First-principles data

formula; case; theory; remark; Hf 4f7/2 chemical shift referenced to the substrate's own Hf 4f7/2 line [eV]
HfO2 (amorphous, 6.7 surface OH per nm²); "surface Hf atom (bonded to 6 O; 3.3 Å below the surface's top heavy atom; one of 4 alike)"; HSE06 ΔSCF on r2SCAN+rVV10 geometries; "its lab check passed, but had no case like this; one small patch, and a learned potential made the glass; less sure for a transition metal in a compound"; 0.28